Calculated properties

TiRe2 in P-3m1 by r2SCAN, from the Fermi surface -> average plasma frequency ω_p 6.61 eV
KLi2ThP2 in R-3m by r²SCAN -> net magnetic moment μ 0.00 μB/atom
wurtzite BeS by r2SCAN, for one domain at 0 K -> unsigned longitudinal piezoelectric modulus d in the c direction 1.5 pC/N
LaYO2Te in P4/nmm by r2SCAN+rVV10 -> calculated density 6.27 g/cc, signed distance to the hull of all other phases (positive above) 16 meV per atom, cohesive energy of the solid 6.66 eV atom⁻¹
Ag3O4 in P21/c by r²SCAN (remark: the magnetic order is undecided) -> net magnetic moment μ 0.09 μB/atom
RbAcHf2O6 in Pmn21 by PBEsol -> cell volume per atom 14.1 Å³/atom
YCdPb in P-62m by r²SCAN -> calculated density 8.49 g/cc, signed distance to the hull of all other phases (positive above) 109 meV per atom, cohesive energy of the solid 3.06 eV atom⁻¹, N(E_F) 0.79 per eV per atom
Ag2TaNbO6 in P21 by r²SCAN -> calculated density 7.98 g/cc, signed distance to the hull of all other phases (positive above) 11 meV per atom, cohesive energy of the solid 5.87 eV atom⁻¹
Na7LiO4 in R3m by r²SCAN -> calculated density 2.41 g/cc, signed distance to the hull of all other phases (positive above) 34 meV per atom
KLa3O2N2 in Cm by r2SCAN+rVV10 -> formation energy per atom -2.25 eV atom⁻¹
GaTeI in Pna21 by rev-vdW-DF2 -> net magnetic moment μ 0.00 μB/atom
Ca2(CN2)F2 in P-3m1 by HSE06 -> cell volume per atom 14.3 Å³/atom
KPHF5 in P4/nmm by G0W0 from r2SCAN, before the exciton -> one-shot GW bandgap before subtracting the exciton binding energy 12.62 eV
WTcSb in F-43m by r2SCAN, Reuss's bound at 300 K -> bulk modulus (Reuss bound) at room temperature calculated with r²SCAN 199 GPa
fluorite-type BaF2 by r2SCAN+rVV10 -> calculated density 4.97 g/cc, signed distance to the hull of all other phases (positive above) -835 meV per atom, cohesive energy of the solid 5.56 eV atom⁻¹ [measured: density = 4.893 g/cm³ (cubic, 298 K), cohesive energy = 5.31 eV per atom (heats of formation)]
Sr2TiNbO5S in P4mm by r²SCAN -> lowest plasma energy E_p over electric-field directions 2.78 eV, solar absorption efficiency of a flat surface 70 %, plasmonic figure of merit −ε′/ε″ at 633 nm 0.00, power reflection coefficient at 633 nm 7 %, visible light transmittance of a film 10 nm thick 93 %, 633 nm reflectivity contrast between light polarizations 4 points